With HSE06 on r2SCAN geometries, we obtain for a Zn atom (bonded to 4 O; 3.59 Å from the defect) at an O vacancy (charge +2; the missing O was bonded to 2 Ga and 1 Zn; nearest metals Ga at 1.8 Å, Zn at 2.5 Å, Ga at 2.6 Å, Ga at 2.7 Å and Ga at 3.4 Å) in amorphous Ga-Zn oxide (Ga:Zn = 1:1) (remark: such values missed their lab check; a learned potential made the glass; includes a lasting rearrangement of the glass) a quadrupole coupling C_Q of ⁶⁷Zn of 32.4 MHz.
With RPBE, we obtain for a single In adatom on Re(0001) (remark: the same calculation in r2SCAN+rVV10 missed its lab check on metal adatoms) an adsorption energy from the free atom (negative if bound) of -2.562 eV.
With DFT-r2SCAN, we obtain for interstitial Mo in amorphous Ta3N5 (Fermi level in the centre of the gap) (remark: not checked against measurements; a learned potential made the glass) a most stable charge state of 6 e.
With HSE06 ΔSCF on r2SCAN+rVV10 geometries, we obtain for a surface O atom (bonded to 2 Zr, and to Al of the adsorbate; 0.1 Å below the adsorbate-free surface's top heavy atom) beside the adsorbed product of the step O-H* + AlEt3 → O-AlEt2* + C2H6 on hydroxyl-covered monoclinic ZrO2(001) with a bridging OH density of 7.5 × 10¹⁴ cm⁻² (at a coverage of 0.93/nm²) (remark: its lab check passed, but had no case like this; the product may have lower forms) a core-level O 1s binding energy (from the vacuum level of the adsorbate-free surface, calibrated to one measured line) of 534.72 eV and a core-level O 1s binding-energy shift (relative to the substrate's own line) of -0.33 eV.
With RPBE//rev-vdW-DF2, we obtain for the reaction MoO2(acac)2* → MoO(acac)2* + O* on Mo(321) precovered with 5.4 CH3 per nm² (1.67 nm² cell, acac: acetylacetonate) (remark: the barrier may be far too high, as the path may not begin at the reactant's lowest pose; the layer rearranges into a higher form than its reference, and a lower one may exist; the search may have missed a lower arrangement of the layer; the clean surface was searched harder than the layer; it binds differently on the clean surface) an energy of the transition state less that on the clean surface, both relative to the gas of 3.87 eV.
With HSE06 on r2SCAN geometries, we obtain for an O atom (bonded to 3 In and 1 Zn; 2.81 Å from the defect) at an O vacancy (charge 0; the missing O was bonded to 2 In, 1 Ga and 1 Zn; nearest metals Ga at 1.4 Å, In at 2.0 Å, In at 2.2 Å, Zn at 2.6 Å and Ga at 3.2 Å) in amorphous oxide with a metal composition of In:Ga:Zn = 3:1:1 (remark: such values missed their lab check; a learned potential made the glass; it may ionize in a larger cell) a quadrupole coupling C_Q of ¹⁷O of -2.36 MHz.
Calculations on the cleavage of CH3CH2CH2C* into CH3CH2CHC* and H* on the Al/Cu-terminated (101) surface of θ-phase CuAl2 with r2SCAN+rVV10//rev-vdW-DF2 (remark: not checked against measurements) yield a reaction energy (each species adsorbed separately) of -0.04 eV.
Calculations on the acid hydrolysis of the Si–Si bond in the silicon cluster model SiH(OH)2-SiH3 by H3O⁺ in aqueous solution (3 extra explicit H2O, [etchant] = 1 M, associative alternative to the lowest pathway found) with r2SCAN-D4/SMD//B3LYP-D4 (remark: this method missed its lab check; probably too high, as the hydronium must stay beside the bond) yield a Gibbs energy barrier at 25 °C (largest rise from the reactants or any minimum reached first) of 143.2 kJ/mol.
Calculations on Zn in fcc Rh (at the Σ5 (001) twist GB) (areal solute density 1.38 atoms/nm²) with RPBE (remark: the same calculation in r2SCAN missed its lab check) yield a segregation energy from its most stable site in bulk Rh (negative if bound) (most stable site) of -0.21 eV.
With r2SCAN-D4//ωB97X-D3(BJ), we obtain for gas-phase abstraction from Al(C2H5)3 by atomic bromine to form Al(C2H4)(C2H5)2 and HBr a reaction enthalpy at 298 K of -25.2 kJ/mol.
Calculations on the gas-phase reaction InCl3 + CH3SH → In(CH3S)Cl2 + HCl with r2SCAN-D4//ωB97X-D3(BJ) yield a reaction enthalpy at 298 K of 16.2 kJ/mol.
With DFT (LDA), we obtain for polar orthorhombic (Pca21) ZrO2 with Ce on 12.5% of the cation sites (clamped to the polar phase's (001) plane at 0% biaxial strain, in its own lowest orientation, one quasi-random Zr28Ce4O64 cell) (remark: not checked against measurements) a shortest edge of the pseudocubic cell of 5.068 Å, a middle edge of the pseudocubic cell of 5.092 Å and a longest edge of the pseudocubic cell of 5.243 Å.
With DD-r2SCAN, we obtain for the tantalum–lutetium complex (Ta_Hf–Lu_Hf) in monoclinic HfO2 (ground-state configuration in each charge state) (remark: the supercell may bias an open shell's anisotropy; not checked against measurements) a lowest principal value of the elastic dipole (positive if it expands the crystal) (charge -1, Fermi level at the valence band top) of 2.9 eV, a middle principal value of the elastic dipole (positive if it expands the crystal) (charge -1, Fermi level at the valence band top) of 3.6 eV and a highest principal value of the elastic dipole (positive if it expands the crystal) (charge -1, Fermi level at the valence band top) of 8.3 eV.
With DFT-r2SCAN, we obtain for an O atom (bonded to 4 In; 2.58 Å from the defect) at interstitial H (charge -1; as H on metal; nearest metals In at 1.8 Å, In at 2.0 Å, In at 2.9 Å, In at 3.1 Å and In at 3.1 Å) in amorphous In2O3 (remark: not checked against measurements; a learned potential made the glass; usually not the lowest form at this charge; includes a lasting rearrangement of the glass; without the cell's charged background, about 0.2 eV higher per unit of positive charge; with the core hole its sign may differ) an initial-state O 1s binding-energy shift (relative to its element's mean in the defect-free film) of -0.07 eV and an initial-state O 1s binding-energy shift (relative to the same atom without the defect) of -0.24 eV.
Calculations on the reaction Ni(CH2CHCH2)(Cp)* → Ni(CH2CHCH2)* + (Cp)* on Ni/Si-terminated NiSi(111) precovered with 4.3 I per nm² (supercell area of 1.16 nm²) with rev-vdW-DF2 (remark: this method missed its lab check on clean surfaces' barriers; the layer rearranges into a higher form than its reference, and a lower one may exist; any barrier to entering the layer is left out; DFT didn't follow the whole path) yield an energy of the transition state relative to the gas-phase reactant of -0.16 eV.
With DFT-r2SCAN, we obtain for an interstitial chlorine atom (Cl_i) in cubic HfN (Fm-3m) (Cl kicks out one N and occupies its site, HCl and H2 partial pressures of 1 bar each, neglecting compound formation) (remark: not checked against measurements; the small cell strains the interstitial, raising its energy) a log10 of the solubility in Cl atoms per host atom (100 °C) of -117.5, a log10 of the solubility in Cl atoms per host atom (400 °C) of -67.3 and a log10 of the solubility in Cl atoms per host atom (800 °C) of -43.9.
Calculations on cleavage through a sheet of interstitial F in the (111) plane of cubic Ir (Fm-3m) (F areal density 3.91 nm⁻², i.e. 1 per 4 in-plane primitive cells, uncharged cell, interlayer spacing 2.22 Å at the cut) with DFT-r2SCAN (remark: r2SCAN probably overstates the clean faces' magnetism) yield a largest atomic magnetic moment (at a rigid opening of 2.2 Å) of 0.57 μB and a largest atomic magnetic moment (rigidly separated, far apart) of 0.63 μB.
Calculations on an O atom (bonded to 1 Ga and 3 Zn at 1.91 to 2.04 Å) in amorphous Ga-Zn mixed oxide with a molar Ga-to-Zn ratio of 1:5 (no defects, quench #4) with HSE06 on r2SCAN geometries (remark: such values missed their lab check; a learned potential made the glass) yield a quadrupole coupling C_Q of ¹⁷O of 1.52 MHz.
Calculations on a 6-layer stack of WSe2 in AbA BcB AbA BcB CaC BcB stacking (sites lettered from the bottom, anions in capitals) with r2SCAN+rVV10 yield a spacing between the facing atomic planes of layers 1 and 2 (from the bottom) of 3.274 Å, a spacing between the facing atomic planes of layers 2 and 3 (from the bottom) of 3.264 Å, a spacing between the facing atomic planes of layers 3 and 4 (from the bottom) of 3.265 Å, a spacing between the facing atomic planes of layers 4 and 5 (from the bottom) of 3.265 Å and a spacing between the facing atomic planes of layers 5 and 6 (from the bottom) of 3.274 Å.
Calculations on an O atom (bonded to 1 In and 2 Ga; 3.85 Å from the defect) at an O vacancy holding one H (charge -1; as H on metal; the missing O was bonded to 1 In and 2 Ga; nearest metals Ga at 1.6 Å, In at 1.7 Å, Ga at 2.2 Å, Ga at 3.3 Å and In at 3.4 Å) in amorphous In-Ga oxide (In:Ga = 1:5) with LAK on r2SCAN geometries (remark: such values missed their lab check; a learned potential made the glass; metals trap two of the electrons, and in HSE06 such forms are almost never as stable as charge +1; includes a lasting rearrangement of the glass) yield a quadrupole coupling C_Q of ¹⁷O of 5.10 MHz.
With DFT (LDA), we obtain for polar Pca2₁ Hf0.5Zr0.5O2 with cation-site fractions of 3.12% Ca and 6.25% Ta (zero stress, single Zr15Hf14Ta2CaO64 SQS, lowest-energy unconstrained switching path found, 32 f.u. reversed) (remark: not checked against measurements) a switching barrier of 50.8 meV per formula unit.
Calculations on an interstitial nitrogen atom (N_i) in HfZrO4 (Pc) (spin magnetic moments of 1 and 0 μB in charge states -2 and -3, respectively) with r2SCAN + one-dimensional multiphonon theory with HSE06 coupling (remark: one charge is never the lowest (negative U); the same atoms are lower as another defect; the host also self-traps holes; other routes probably dominate; such values missed their lab check badly, and real capture can be far faster) yield a direct multiphonon capture cross-section at 300 K (hole capture at charge -3) of 2.5e-17 cm².
Calculations on vanadium (V, which isn't a vacancy) on Si's site in Si2N2O (Cmc21) (charge 0, spin 1/2, about C1 symmetry) with r2SCAN on HSE06 geometries yield a net spin on all the N atoms of 0.00 electrons, a net spin on all the O atoms of 0.01 electrons, a net spin on all the Si atoms of 0.04 electrons and a net spin on all the V atoms of 0.95 electrons.
With rev-vdW-DF2, we obtain for the dissociation of adsorbed Ru(CO)5 into adsorbed Ru(CO)4 and CO on Al-terminated RuAl(100) with 16.1 preadsorbed H atoms per nm² (supercell area of 1.61 nm²) a Ru-C distance in the transition state (breaking bond) of 2.60 Å, a magnitude of the transition state's imaginary frequency (rigid slab) of 103 cm-1, a net Bader charge on the adsorbate in the transition state of -1.68 e and a zero-point correction to the forward barrier of -0.03 eV.
With PBEsol ΔSCF on r2SCAN+rVV10 geometries, we obtain for an F atom (bonded to Mo; one of 3 alike) of intact adsorbed MoF6 on bare h-La2O3(0001) (at a coverage of 0.83/nm²) (remark: its lab check passed, but had no case like this; partly dissociated, with a bond stretched by over 18%; at best metastable, as a reacted form is lower; a bond of the surface opens; a little less sure, as it converged slowly) a core-level F 1s binding energy (from the vacuum level of the adsorbate-free surface, calibrated to one measured line) of 689.43 eV.
Calculations on P-doped ZnO (P63mc, 1.39% of Zn sites substituted, 5.9×10²⁰ cm⁻³) (ordered doping, neutral 3m-symmetry centers, lattice parameters constrained to undoped r2SCAN values, excluding spin-orbit coupling) with TASK on r2SCAN geometries (remark: the same calculation in HSE06 missed its lab check) yield an optical effective mass of the electrons of 0.509 m_e and a unscreened plasma energy of 2.19 eV.
With optB88-vdW//rev-vdW-DF2, we obtain for CH2C* → CHC* + H* on the Mo/Si-terminated (110) surface of tetragonal MoSi2 (remark: the same calculation in rev-vdW-DF2 missed its lab check; a much lower path may exist) an activation barrier from the adsorbed reactant of 1.71 eV.
Calculations on interstitial Zn at the Ga core of the 90° Shockley partial in cubic GaSb (F-43m) (Burgers vector 1/6⟨112⟩, line along ⟨110⟩, glide plane (111), core structure: glide set, with the double-period reconstruction, one defect per 17.3 Å of line) with HSE06 on r2SCAN geometries (remark: not checked against measurements; an electronic state is unsure) yield a most stable charge state (at the core, Fermi level at mid-gap) of 0.00 e, a most stable charge state (in the bulk, Fermi level at mid-gap) of 0.00 e, a transition level above the bulk valence band (+2/0, at the core) of 0.33 eV and a transition level above the bulk valence band (+2/0, in the bulk) of 0.02 eV.
Calculations on the reaction of HF with Ge(OH)3–OGe(OH)3 (model compound for GeO2) that cleaves the Ge–O linkage in aqueous solution (6 added explicit waters, c(etchant) = 1 mol/L, along the associative path) with LC-ωPBE-D3(BJ)/SMD//B3LYP-D4 (remark: this method missed its lab check) yield a Gibbs energy barrier at 25 °C (largest rise from the reactants or any minimum reached first) of 24.5 kJ/mol and a log10 of the Eyring rate per bond in s⁻¹ (25 °C, 1 mol/L of etchant) of 8.5.
Calculations on one Fe adatom at the A step of Ag(111), the step with a square microfacet with r2SCAN+rVV10 yield a distance to the nearest Ag atom (at the step's foot) of 2.60 Å, a Bader charge (at the step's foot) of 0.41 e and a magnitude of its Hirshfeld spin moment (at the step's foot) of 3.36 μB.
With CCSD(T)//ωB97X-D3(BJ), we obtain for the gas-phase reaction Ru(OH)Cl(CO)3 + H2O → Ru(OH)2(CO)3 + HCl (remark: the same calculation in ωB97M-V missed its lab check on transition metals' reaction enthalpies) a reaction enthalpy at 298 K of 87.4 kJ/mol.
Calculations on a Ga atom (bonded to 5 O; to 4 O without the defect; 2.44 Å from the defect) at interstitial H (charge -1; as a hydroxyl; nearest metals Ga at 2.4 Å, Zn at 2.6 Å, In at 2.8 Å, Ga at 3.0 Å and Ga at 3.1 Å) in amorphous oxide with a metal composition of In:Ga:Zn = 2:3:1 with HSE06 on r2SCAN geometries (remark: such values missed their lab check; a learned potential made the glass; metals trap two of the electrons, and in HSE06 such forms are almost never as stable as charge +1; includes a lasting rearrangement of the glass; the sign means little, as η is near 1) yield a quadrupole coupling C_Q of ⁷¹Ga of 26.7 MHz.